First-principles data

Within HSE06, tialite (Al<sub>2</sub>O<sub>5</sub>Ti) is found to have a computed band gap of 4.75 eV.
MgN<sub>2</sub>SrZn (No. 164) was studied in HSEsol, where its computed band gap equals 2.17 eV.